Computed values

We ran r2SCANh on In8Ga16Al7SbO48 (C2) and found that its formation energy is -2.23 eV per atom.

When BaLaN4 (C2) is calculated with r2SCAN meta-GGA, the formation energy is -0.83 eV per atom.

When Tb5HgSe4 (I4/m) is calculated with r2SCAN+rVV10, the formation energy is -1.80 eV per atom.

We ran r2SCAN meta-GGA on La3In5O12 (Ia-3d) and found that its formation energy is -2.52 eV per atom.

We ran r2SCAN meta-GGA on Ho2Ir2Si (C2/c) and found that its formation energy is -1.08 eV per atom.

We ran r2SCAN+rVV10 on antiperovskite Ca3BiN (Pm-3m) and found that its formation energy is -1.26 eV per atom.

We ran r2SCANh on Zn17RhW18N36 (C2/m) and found that its formation energy is -0.39 eV per atom.

We ran r2SCAN+rVV10 on TlIn7Te4Se16 (I-4) and found that its formation energy is -0.45 eV per atom.

We ran r2SCANh on AgCuSe2 (P21/c) and found that its formation energy is -0.12 eV per atom.

When InGeO3 (P-31m) is calculated with r2SCAN+rVV10, the formation energy is -1.70 eV per atom.

When Tb18YOs35Si36 (C2) is calculated with r2SCAN meta-GGA, the formation energy is -0.77 eV per atom.

We ran r2SCAN meta-GGA on ScZr4Se8 (R-3m) and found that its formation energy is -1.66 eV per atom.

When LaNb3O9 (P21/m) is calculated with HSE06 hybrid DFT, the formation energy is -2.91 eV per atom.

When La4Zn3Bi8 (I-42m) is calculated with r2SCAN+rVV10, the formation energy is -0.71 eV per atom.

When Sn4SbTe3 (I4/mmm) is calculated with r2SCAN+rVV10, the formation energy is -0.19 eV per atom.

We ran r2SCAN meta-GGA on Y7Mg3Ge8 (P21) and found that its formation energy is -0.84 eV per atom.

When Sr4Zr3O10 (Pbca) is calculated with r2SCAN meta-GGA, the formation energy is -3.52 eV per atom.

We ran optB86b-vdW on ScOBr (Pmmn) and found that its formation energy is -2.91 eV per atom.

When CrGeO4 (I41md) is calculated with HSE06 hybrid DFT, the formation energy is -1.78 eV per atom.

We ran r2SCAN meta-GGA on U6Ni3Cu3Sb8 (C2) and found that its formation energy is -0.57 eV per atom.

When Ag16PdTa15O48 (R-3) is calculated with r2SCAN meta-GGA, the formation energy is -2.10 eV per atom.

We ran r2SCAN meta-GGA on SrCu3Si2 (C2/m) and found that its formation energy is -0.28 eV per atom.

When Hf3Ir4Al8 (Fm-3m) is calculated with r2SCAN meta-GGA, the formation energy is -0.95 eV per atom.

We ran r2SCAN meta-GGA on La3Al4Si6 (P-3m1) and found that its formation energy is -0.52 eV per atom.